[r2SCAN ΔSCF on r2SCAN+rVV10 geometries] clean RuAl(110) slab, surface Ru atom (bonded to H, 6 Al and 4 Ru, and to Al of the adsorbate; 0.1 Å above the adsorbate-free surface's top heavy atom) beside intact adsorbed AlHMe2, θ = 1.00 nm⁻² (remark: its lab check passed, but had no case like this; partly dissociated, with a bond stretched by over 18%; at best metastable, as a reacted form is lower): Ru 3d5/2 BE shift from the substrate signal = 0.29 eV, initial-state part of BE(Ru 3d5/2) − BE(substrate Ru 3d5/2) = 0.25 eV, Ru 3d5/2 core-level shift from the substrate line (final-state part only) = 0.04 eV